PET-MAD-S 1.6 (machine-learned potential) run on Zn₆Cu (Fm3̄m) finished: ΔHf = 0.00 eV atom⁻¹